Q: What does r²SCAN+D3(BJ) give for HfSnS4 [P3m1] (+2.25% shear strain between [1-100] and [11-20])?
A: The strain energy is 2.040 meV per atom and the shear stress τ is 1.266 GPa.

Q: What does GLLB-SC give for monoclinic Zr3Si3N8 [#5]?
A: The CBM effective mass is 0.74 m₀.

Task: estimate the LDA result for trigonal AlGaNP [#156] (-1% isotropic strain within the (0001) plane).
Answer: lowest ω_opt(Γ) (< 0 if imaginary) 63.02 cm⁻¹

Q: What does PET-MAD-S 1.6 (machine-learned potential) give for cubic LiAuPd2 [#225]?
A: The formation enthalpy is -0.30 eV atom⁻¹.

Task: estimate the MS2 result for FeNiB2 [I41md].
Answer: net spin moment 0.28 μB per atom

Task: estimate the r²SCAN result for trigonal Pt3Co5Fe2 [#156].
Answer: density of states N(E) averaged over approximately EF ± 0.2 eV 0.814 states/eV per atom, spin polarization ratio near the Fermi energy -56.40 % and maximum local spin moment 2.930 μ_B

Task: estimate the PET-MAD-S 1.6 (machine-learned potential) result for TiGe [P63/mmc] (remark: without LO-TO splitting).
Answer: highest optical phonon frequency at Γ 340 cm⁻¹

Task: estimate the GGA-PBEsol result for tetragonal Sn4HgS5 [#139].
Answer: formation enthalpy -0.38 eV atom⁻¹

Q: What does GGA-PBE give for InAlP2 [P-4m2] (-1% biaxial strain in the (001) plane) (remark: without LO-TO splitting)?
A: The highest optical phonon frequency at Γ is 405 cm⁻¹.

Task: estimate the r²SCAN result for MoSiAs [P4/nmm] (on the lattice of NbSiAs).
Answer: calculated band-gap energy 0.00 eV

Q: What does GGA-PBE give for HfS2 [Pa-3]?
A: The density ρ is 6.484 g/cm³, the average distance from each atom to its closest neighbor is 2.572 angstrom, the unit-cell parameter a is 6.287 angstrom and the minimum distance from Hf to any other atom is 2.572 angstrom.
In the lab, HfS2 (hexagonal, P-3m1) shows a density of 6.03 g/cm³ (theoretical density).

Q: What does GGA-PBEsol give for orthorhombic SnSi2Ge3 [#44] (uniaxial strain ε = -0.5% along [001]) (remark: without LO-TO splitting)?
A: The highest optical phonon frequency at Γ is 401 cm⁻¹.